* orthorhombic TaWCN (Pmm2, no. 25): DFT (PBEsol) density of states N(E) averaged over approximately E<sub>F</sub> ± 0.4 eV 0.119 states/eV per atom, G<sub>H</sub> 271.9 GPa, Young's modulus (Voigt–Reuss–Hill average) 660.1 GPa, Hill-averaged Poisson ratio 0.214
* monoclinic Co<sub>8</sub>IrAg<sub>2</sub>Cu (Pm, no. 6): DFT (PBEsol) density of states N(E) averaged over approximately E<sub>F</sub> ± 0.4 eV 1.012 states/eV per atom, degree of spin polarisation around E<sub>F</sub> -48.12 %, largest local spin magnetic moment μ<sub>spin</sub> 1.759 Bohr magnetons, formation energy referenced to the Pm phases of Co<sub>9</sub>Ag<sub>2</sub>Cu and Ir<sub>9</sub>Ag<sub>2</sub>Cu 1.718 meV per atom
* rhombohedral MoRe<sub>3</sub>S<sub>4</sub>Te<sub>4</sub> (R3m, no. 160): DFT (r2SCAN) density of states N(E) averaged over approximately E<sub>F</sub> ± 0.4 eV 0.251 states/eV per atom
* trigonal WMoAl<sub>10</sub> (P312, no. 149), Ga<sub>Al</sub> defect (site 2 of 5), 1 in every 30 substituted: DFT (r2SCAN) density of states N(E) averaged over approximately E<sub>F</sub> ± 0.4 eV 0.174 states/eV per atom
* cubic KCd<sub>13</sub> (Fm-3c, no. 226), Al<sub>Cd</sub> defect (12-fold site), 1 in every 26 substituted: RPBE (remark: doubtful: the k-mesh, or the interpolation on it, may be too coarse) density of states N(E) averaged over approximately E<sub>F</sub> ± 0.4 eV 0.201 states/eV per atom
* rhombohedral InCu<sub>3</sub>O<sub>2</sub> (R-3m, no. 166), neutral V<sub>O</sub> defect, 24 atoms per supercell: PBE+rVV10L (remark: doubtful: the average over energy may be far from the value at the Fermi level itself, and can even change the other way) density of states N(E) averaged over approximately E<sub>F</sub> ± 0.4 eV 0.119 states/eV per atom
* TaMo3N4 (P-6m2): DFT (PBE) density of states N(E) averaged over approximately E<sub>F</sub> ± 0.4 eV 0.345 states/eV per atom
* Zr<sub>2</sub>CSn MAX phase, B<sub>C</sub> defect, 1 in every 8 substituted: DFT (PBEsol) density of states N(E) averaged over approximately E<sub>F</sub> ± 0.4 eV 0.377 states/eV per atom
* C15 HfFe<sub>2</sub>, neutral O<sub>i</sub> defect, 24 atoms per supercell: DFT (PBE) density of states N(E) averaged over approximately E<sub>F</sub> ± 0.4 eV 0.830 states/eV per atom, degree of spin polarisation around E<sub>F</sub> -14.74 %, total spin moment m<sub>s</sub> of the cell 25.39 Bohr magnetons, largest local spin magnetic moment μ<sub>spin</sub> 1.956 Bohr magnetons
* WC-type NbN (P-6m2), P substituting for N, under -0.5% of biaxial strain in the (0001) plane, 1 in 27: PW91 density of states N(E) averaged over approximately E<sub>F</sub> ± 0.4 eV 0.132 states/eV per atom
* monoclinic Mg<sub>17</sub>Tl<sub>6</sub>Al<sub>6</sub> (C2, no. 5), neutral V<sub>Mg</sub> defect (site 7 of 9), 29 atoms per supercell: DFT (LDA) (remark: doubtful) density of states N(E) averaged over approximately E<sub>F</sub> ± 0.4 eV 0.364 states/eV per atom
* MnP-type platinum silicide, Sn<sub>Si</sub> defect, with 25% tin: r²SCAN+rVV10 density of states N(E) averaged over approximately E<sub>F</sub> ± 0.4 eV 0.249 states/eV per atom
* rhombohedral In<sub>8</sub>PN<sub>3</sub>As<sub>4</sub> (R3m, no. 160): DFT (r2SCAN) density of states N(E) averaged over approximately E<sub>F</sub> ± 0.4 eV 0.149 states/eV per atom
* tetragonal Ti<sub>2</sub>TaNbCo<sub>12</sub> (I4/mmm, no. 139): DFT (r2SCAN) density of states N(E) averaged over approximately E<sub>F</sub> ± 0.4 eV 0.934 states/eV per atom
* trigonal Mo<sub>3</sub>Si<sub>5</sub>C<sub>8</sub> (P3m1, no. 156): BLYP density of states N(E) averaged over approximately E<sub>F</sub> ± 0.4 eV 0.409 states/eV per atom
* MgCo2 (P63/mmc), Ni substituting for Co (site 2 of 2), 1 in 24: DFT (PBEsol) density of states N(E) averaged over approximately E<sub>F</sub> ± 0.4 eV 1.124 states/eV per atom, degree of spin polarisation around E<sub>F</sub> -47.81 %, total spin moment m<sub>s</sub> of the cell 27.98 Bohr magnetons, largest local spin magnetic moment μ<sub>spin</sub> 1.338 Bohr magnetons